We ran DFT-PBE on Sn substituting for In in Sc3InN4 [I4/mmm] (1 in 4) and found that its calculated largest energy gap near the Fermi level is 0.740 eV and its calculated occupied-unoccupied gap is 0.000 eV.
We ran DFT-PBEsol on the (10-10) surface plane of HfTaC2 [R-3m, No. 166] (3.7 Å film) and found that its workfunction is 3.3 eV.
We ran WC on the (001) surface of galena (PbS) [Fm-3m] (14.8 Å film) and found that its calculated VBM–CBM gap is 0.7 eV. Measurements on bulk PbS (Fm-3m) find a band gap of 0.42 eV (300 K).
When the (10-10) surface plane of RhCo2 [P-3m1, No. 164] (4.5 Å film) is calculated with DFT-PBEsol, the density of states N(E) averaged over approximately EF ± 0.2 eV is 1.444 states/eV per atom, the spin polarisation in the vicinity of the Fermi level is -29.89 % and the largest atomic spin magnetic moment is 1.871 μB.
We ran HSE06@PBE on InGaO3 [R-3, No. 148] and found that its calculated largest energy gap near the Fermi level is 2.948 eV and its calculated occupied-unoccupied gap is 2.948 eV. As measured, InGaO3 (β-Ga2O3 type, C2/m) has a band gap of 3.3 eV (approximate).
We ran DFT-PBE on VMoN2 [P-3m1, No. 164] and found that its unit-cell parameter a is 2.809 Å and its lattice parameter c is 5.484 Å.
When the (100) surface of Ba3Al2Si2 [Immm] (6.4 Å film) is calculated with r2SCAN+rVV10 (remark: doubtful: it includes the strain energy of another functional's geometry), the surface energy per unit area is 0.9 J/m².
When KIn2Ga2 [I4/mmm, No. 139] is calculated with DFT-PBEsol, the heat of formation is -0.2 eV per atom.
We ran DFT-PBEsol on the neutral point defect V(Pb) in Ta6InPb [Pm-3, No. 200] (32-atom cell) and found that its density of states N(E) averaged over approximately EF ± 0.4 eV is 1.165 states/eV per atom.
When the (001) surface plane of tetragonal tungsten disilicide (7.8 Å film) is calculated with DFT-r2SCAN (remark: doubtful: it includes the strain energy of another functional's geometry), the surface energy per unit area is 2.6 J/m².
When the neutral point defect H(i) in InGaSb2 [P3m1, No. 156] (36-atom cell, from the pure elements) is calculated with SevenNet-0+D3(BJ) (machine-learned potential), the defect formation enthalpy ΔHf is 0.5 eV.
When an isolated sheet of In6Se5S [Cm, No. 8] (2 layers) is calculated with rev-vdW-DF2, the calculated lowest direct band-gap energy E_dir is 1.024 eV.